Computed values

LiLaO(O2) (space group P21/c, No. 14)
functional: DFT-r2SCAN
density: 4.91 g/cm³
energy above competing phases: 116 meV/atom
cohesive energy: 5.19 eV/atom

NaSiNS (space group Pca21)
functional: DFT-r2SCAN
density: 2.62 g/cm³
energy above competing phases: 41 meV/atom
cohesive energy: 4.61 eV/atom

BeGaAlGeN4 (space group Pc, No. 7)
functional: DFT-r2SCAN
density: 4.85 g/cm³
energy above competing phases: 16 meV/atom
cohesive energy: 5.10 eV/atom

KYNb2Cl12 (space group P4/mcc, No. 124)
functional: r2SCAN+rVV10
density: 2.97 g/cm³
energy above competing phases: 119 meV/atom
cohesive energy: 4.03 eV/atom